Calculated properties

SnSe2 (stannic selenide) [Pa-3]; LDA; ΔE relative to I4/mcm: 33.69 meV/atom